| formula | symmetry | functional | phonon-screened direct-exciton binding energy E_b [eV] | radius of the direct exciton with lattice screening [angstrom] |
|---|---|---|---|---|
| tetragonal SiS2 | I-42d | Pollmann-Büttner model on r2SCAN+rVV10, with the ions' screening | 0.1029 | 10.0 |